| Crystal | Symmetry | System | Theory | Result |
|---|---|---|---|---|
| Kr | Fm-3m | 2 GPa | LDA+SOC | direction-averaged hole mass mh (harmonic mean) 1.306 m0 |
| Bi2Ge2S5 | P-3m1 | - | GLLB-SC | me* 0.25 m0 |
| AgAl5Co2Ni2 | P2/m | 6 GPa | r²SCAN | DOS within ~0.2 eV of EF 0.454 states/eV per atom |
| Au2CdSe3SiTe | Cm | - | r²SCAN | heat of formation -0.25 eV atom⁻¹ |